DFT results

Au incorporated on the Si sublattice in 3C-silicon carbide [F-43m] (3C polytype, charge -2, spin 1/2, about Cs symmetry, nucleus: Si with 4 C at 1.84 to 1.91 Å, 1.84 Å from the atom with the most spin, mean of 2 alike) was studied in PBEsol on HSE06 geometries, where its atomic spin population (Voronoi partitioning) equals 0.014 electrons. Within PBEsol on HSE06 geometries, La on Hf's site next to Lu on Hf's site in monoclinic HfO2 [P21/c] (charge -1, spin 1/2, about C1 symmetry, nucleus: Hf with 7 O at 2.04 to 2.22 Å, 3.03 Å from the atom with the most spin) (remark: this charge is never the stable one) is found to have an atomic spin population (Voronoi partitioning) of -0.004 electrons.